{"formula": "Zr2Pd4ZnAl", "sg": "P-3m1", "case": "Fe substituting for Pd (next to 4 Pd, 3 Zn and 4 Zr), 1 in 16", "xc": "HSE06", "near-Fermi-level density of states (DOS, window half-width ≈ 0.4 eV) [states/eV per atom]": 0.461}
{"formula": "Ag2HgSnS4", "sg": "Pmn21", "xc": "PBEsol", "enthalpy of formation [eV per atom]": -0.24}
{"formula": "(112̄0) SrAuBi surface", "sg": "No. 186", "case": "4.8 Å film", "xc": "LDA", "remark": "doubtful: it includes the strain energy of another functional's geometry", "surface energy γ [J m⁻²]": 0.88}
{"formula": "KMnO4", "sg": "Pnma", "case": "(001) surface, 7.4 Å film", "xc": "r²SCAN", "electron affinity (EA) [eV]": 5.60}
{"formula": "MoO2Cl2", "sg": "Pmc21", "case": "sheet, 1 layer", "xc": "LDA", "ionization energy [eV]": 8.20}
{"formula": "HfV6Sn6", "sg": "P6/mmm", "case": "(10-11) surface, 8.3 Å film", "xc": "PBEsol", "surface energy γ [J m⁻²]": 1.57}
{"formula": "IrCo4Pt", "sg": "P-3m1", "case": "(11-20) surface, 7.8 Å film", "xc": "r²SCAN", "near-Fermi-level density of states (DOS, window half-width ≈ 0.2 eV) [states/eV per atom]": 0.810, "electron spin polarization in an energy window around EF [%]": -59.31, "largest atomic spin magnetic moment [Bohr magnetons]": 2.150}
{"formula": "Rh₃In", "sg": "No. 59", "xc": "r2SCAN+SOC", "near-Fermi-level density of states (DOS, window half-width ≈ 0.2 eV) [states/eV per atom]": 0.983}
{"formula": "(100) LuCo₂Ge₂ surface", "sg": "No. 139", "case": "5.8 Å film", "xc": "PBEsol+DMFT", "calculated band gap Eg [eV]": 0.00}
{"formula": "Mn₆B₂Si", "sg": "No. 71", "case": "neutral boron vacancy (V_B) (10-fold site), 36-atom cell", "xc": "r2SCAN+rVV10", "near-Fermi-level density of states (DOS, window half-width ≈ 0.4 eV) [states/eV per atom]": 0.693, "electron spin polarization in an energy window around EF [%]": 15.67, "total spin magnetic moment of the cell [Bohr magnetons]": 40.71, "largest atomic spin magnetic moment [Bohr magnetons]": 2.058}
{"formula": "CoCrP₂", "sg": "No. 26", "xc": "MACE-MPA-0 (machine-learned potential)", "enthalpy of formation [eV per atom]": -0.55}
{"formula": "Ta3W3B4", "sg": "C2", "case": "neutral B vacancy (site 2 of 3), 30-atom cell, from the pure elements", "xc": "r²SCAN", "defect formation energy [eV]": 2.19}
{"formula": "Ge6SiC", "sg": "R3m", "case": "(11-20) surface, 3.8 Å film", "xc": "HISS", "remark": "doubtful: this k-mesh is coarse for a metal", "ionization energy [eV]": 5.45}
{"formula": "(001) TlHfS₂Cl surface", "sg": "No. 11", "case": "8.4 Å film", "xc": "MS1", "ionization energy [eV]": 6.36}
{"formula": "4Hb-TaSe2", "sg": "P63/mmc", "case": "N substituting for Se (site 1 of 2), 1 in 24", "xc": "r²SCAN", "near-Fermi-level density of states (DOS, window half-width ≈ 0.4 eV) [states/eV per atom]": 0.534}
{"formula": "CoPt₂Ni₉", "sg": "No. 123", "case": "gallium substituting for platinum (Ga_Pt), 1 in 8", "xc": "PET-OMat-S (machine-learned potential)", "substitutional energy [eV]": -0.75}